Calculated properties

HSE06 with spin–orbit coupling run on strontium chromium oxide (Sr₂CrO₅) (space group C2/m), CB electrons (remark: The electrons are so heavy that they may hop rather than move in bands, which the calculation assumes) finished: 600 K Seebeck coefficient when doped to 1e+18 carriers per cubic centimeter = -847 uV/K, 600 K Seebeck coefficient when doped to 1e+19 carriers per cubic centimeter = -648 uV/K, 600 K Seebeck coefficient when doped to 1e+20 carriers per cubic centimeter = -450 uV/K, 600 K Seebeck coefficient when doped to 1e+21 carriers per cubic centimeter = -252 uV/K
r²SCAN run on ordered Ga₀.₅Al₀.₅F₃ (space group R3̄) finished: u_rms,∥c(Ga, 298 K) = 0.064 Å, Ga RMS displacement ⊥ c at 298 K = 0.066 Å, u_rms,∥c(Al, 298 K) = 0.065 Å, Al RMS displacement ⊥ c at 298 K = 0.068 Å, u_rms,∥c(F, 298 K) = 0.093 Å, F RMS displacement ⊥ c at 298 K = 0.090 Å
HSE06 with spin–orbit coupling run on ordered Hg₀.₂₅Cd₀.₇₅Te (space group P4̄3m) finished: intrinsic carrier conc. (T = 600 K) = 3e+15 cm⁻³, intrinsic carrier conc. (T = 900 K) = 8.6e+16 cm⁻³
r²SCAN+rVV10 run on TeS₂ (space group C2), for T = 300 K finished: median heat-carrier speed in the most thermally conductive direction = 1.8 km s⁻¹, median lifetime of heat-carrying phonons along the direction of highest thermal conductivity = 7.2 ps
r²SCAN run on Mg₂GaSbN₄ (space group Pmn2₁), for T = 300 K finished: upper cut-off frequency enclosing 50% of the integrated spectral thermal conductivity κ(ω) for 100 nm grains = 119 cm-1, upper cut-off frequency enclosing 90% of the integrated spectral thermal conductivity κ(ω) for 100 nm grains = 271 cm-1
r²SCAN with spin–orbit coupling run on Y-Nb-Pd-Sn compound YNbPd₂Sn₂ (space group Pmn2₁), CB electrons (remark: The undoped crystal's own electrons and holes change the coefficient by 10 μV/K or more up to 10¹⁹ per cm³ at 600 K and up to 10²⁰ at 900 K, and the second set's often at heavier doping and lower temperature too. Those values hang on the gap, and on giving electrons and holes the same relaxation time. HSE06 gives these bands a gap of 0.54 eV) finished: 600 K Seebeck coefficient when doped to 1e+18 carriers per cubic centimeter = -191 uV/K, 600 K Seebeck coefficient when doped to 1e+19 carriers per cubic centimeter = -403 uV/K, 600 K Seebeck coefficient when doped to 1e+20 carriers per cubic centimeter = -254 uV/K, 600 K Seebeck coefficient when doped to 1e+21 carriers per cubic centimeter = -101 uV/K
r²SCAN+rVV10 run on tin oxide (Sn₅O₆) (space group P2₁/c), for T = 600 K finished: phonon frequency below which 50% of the heat is carried = 40 cm-1, phonon frequency below which 90% of the heat is carried = 157 cm-1
r²SCAN run on hafnium molybdenum phosphide (HfMoP) (space group P6̄2m) (remark: without LO-TO splitting) finished: highest optical phonon frequency at Γ = 406 cm-1
r²SCAN run on CuBSe₂ (space group C2/m) finished: rms atomic displacement of copper per Cartesian direction at 298 K = 0.144 Å, rms atomic displacement of boron per Cartesian direction at 298 K = 0.097 Å, rms atomic displacement of selenium per Cartesian direction at 298 K = 0.101 Å
r²SCAN with spin–orbit coupling run on CdC4N2H4Cl2 (space group C2/m), holes finished: 600 K Seebeck coefficient when doped to 1e+18 carriers per cubic centimeter = 747 uV/K, 600 K Seebeck coefficient when doped to 1e+19 carriers per cubic centimeter = 549 uV/K, 600 K Seebeck coefficient when doped to 1e+20 carriers per cubic centimeter = 353 uV/K, 600 K Seebeck coefficient when doped to 1e+21 carriers per cubic centimeter = 174 uV/K
r²SCAN run on calcium magnesium platinum oxide (Ca₂MgPtO₆) (space group P2₁/c), for T = 600 K finished: a-axis lattice thermal conductivity = 2.6 W m-1 K-1, lattice thermal conductivity along the b axis = 2.6 W m-1 K-1, lattice part of the thermal conductivity along c = 2.9 W m-1 K-1
r²SCAN run on Ac₄O₂S₃F₂ (space group P3̄m1), for T = 600 K finished: phonon thermal conductivity in the a direction inside one 100 nm grain = 2.1 W m-1 K-1, lattice thermal conductivity along the b axis within a single 100 nm grain = 2.1 W m-1 K-1, c-axis lattice thermal conductivity of a single 100 nm grain = 0.91 W m-1 K-1
r²SCAN run on Ta₃Sb(PO₄)₆ (space group R3) finished: largest effective transverse piezoelectric coefficient of a clamped film = 0.61 C/m2, maximum energy harvesting figure of merit = 3.3 GPa
r²SCAN+rVV10 run on ZnGeSe₂ (space group P3m1) (remark: without LO-TO splitting) finished: highest optical phonon frequency at Γ = 227 cm-1
r²SCAN+U run on lanthanum nickel cobalt oxide (La₂NiCoO₆) (space group R3̄), for T = 600 K finished: phonon frequency below which 50% of the heat is carried = 83 cm-1, phonon frequency below which 90% of the heat is carried = 439 cm-1
r²SCAN+rVV10 run on Ge₂SiAs₃ (space group C2/m), for T = 300 K finished: phonon thermal conductivity in the a direction inside one 100 nm grain = 2.3 W m-1 K-1, lattice thermal conductivity along the b axis within a single 100 nm grain = 16 W m-1 K-1, c-axis lattice thermal conductivity of a single 100 nm grain = 3.1 W m-1 K-1